Computed values

We ran r2SCAN+rVV10 on tetragonal magnesium gold indium selenide (Mg2AuInSe4) (space group I-42m) and found that its conduction-band effective mass is 0.14 m₀.
We ran r2SCAN on monoclinic Fr3S2O8 (space group C2/m) and found that its conduction-band effective mass is 14.00 m₀.
When orthorhombic lead yttrium oxide (PbY2O5) (space group Pbam) is calculated with r2SCAN, the conduction-band effective mass is 0.34 m₀.
When monoclinic HgCsAsSe3 (space group P21/c) is calculated with r2SCAN+rVV10, the conduction-band effective mass is 0.82 m₀.
We ran r2SCAN+rVV10 on tetragonal cadmium gold gallium telluride (Cd2AuGaTe4) (space group I-42m) and found that its conduction-band effective mass is 0.06 m₀.
We ran r2SCAN+rVV10 on CsHgNpS3 (space group Cmcm) and found that its conduction-band effective mass is 0.38 m₀.
We ran r2SCAN+rVV10 on monoclinic SnCdAg2Te3S (space group Cm) and found that its conduction-band effective mass is 0.09 m₀.
When Mn4(PO4)3 (space group P-1) is calculated with r2SCAN+U, the conduction-band effective mass is 14.00 m₀.
We ran r2SCAN+rVV10 on monoclinic C20H11NO2 (space group C2/c) and found that its conduction-band effective mass is 5.30 m₀.
When KNaAuP (space group P21/m) is calculated with r2SCAN+rVV10, the conduction-band effective mass is 0.21 m₀.
We ran r2SCAN+rVV10 on triclinic C12H10BiI3N2 (space group P-1) and found that its conduction-band effective mass is 4.10 m₀.
When monoclinic strontium indium phosphide (SrIn2P2) (space group P21/m) is calculated with r2SCAN+rVV10, the conduction-band effective mass is 0.29 m₀.